{"formula": "Pt4GaSi", "sg": "P4/mmm", "xc": "r2SCAN meta-GGA", "V_zz(Pt) [×10²¹ V/m²]": -1.79, "electric field gradient asymmetry η at the platinum nucleus": 0.28}
{"formula": "monoclinic Ag1 Au1 Cl6", "sg": "C2/m, No. 12", "case": "197Au Mössbauer parameters", "xc": "r2SCAN+rVV10", "Au quadrupole splitting [mm/s]": 0.25, "V_zz(Au) [×10²¹ V/m²]": 2.23, "electric field gradient asymmetry η at the gold nucleus": 0.55}
{"formula": "triclinic C32H26N2O4", "sg": "P-1, No. 2", "xc": "r2SCAN+rVV10 shifted to the HSE06 gap", "direct contribution to the absorption coefficient at 589 nm [per μm]": 10}
{"formula": "amorphous GeO2", "case": "C on O's site", "xc": "HSE06 hybrid DFT", "remark": "this method missed its lab check; a learned potential made the glass; only 2 of 6 sites gave a value", "standard deviation of the site distribution of vertical levels for the +2 to +1 transition, referenced to the valence band top [eV]": 0.16, "standard deviation of the site distribution of vertical levels for the 0 to +1 transition, referenced to the valence band top [eV]": 1.20}